When Ga3AlAs4 (space group Amm2) (+4.5% shear strain between [100] and [010]) is calculated with MACE-MPA-0 (machine-learned potential), the wavenumber of the lowest-lying optical phonon at the Brillouin zone centre (negative if imaginary) is 59.26 1/cm.